Calculated properties

formula & symmetry & case & method & remark & isotropic ⁶⁹Ga hyperfine coupling a [MHz] & axial ⁶⁹Ga hyperfine coupling b (A∥ = a + 2b) [MHz] \\
\hline
wurtzite GaN & P63mc & Mn on Ga's site next to S on N's site, charge 0, spin 5/2, about Cs symmetry, nucleus: Ga with 3 N at 1.91 to 1.92 Å and 1 S at 2.23 Å, 3.72 Å from the atom with the most spin, mean of 2 alike & HSE06 & the isotropic part lacks core polarization & 3.46 & 0.50 \\
monoclinic Ga2O3 & - & Sr_Ga defect, charge +1, spin 1, on the Ga site with 6 O at a mean 2.00 Å, about Cs symmetry, nucleus: Ga with 4 O at 1.81 to 1.89 Å, 1.89 Å from the atom with the most spin, mean of 2 alike & r2SCAN on HSE06 geometries & a lower, rearranged state exists; the isotropic part lacks core polarization; in a test radical the isotropic part was over 25% off the all-electron value & -31.8 & 0.64 \\